Simulation summary

Compound & Space group & Method & Density [g/cm³] & Energy above competing phases [meV/atom] & States at Fermi level [per eV per atom] \\
\hline
NaMn2F6 & P1 & r²SCAN+U & 3.39 & 41 & 0.12 \\